Simulation summary

We ran hybrid DFT (HSE06) on triclinic C6H5O7PSSn2 [P-1] and found that its theoretical layer band gap is 4.60 eV.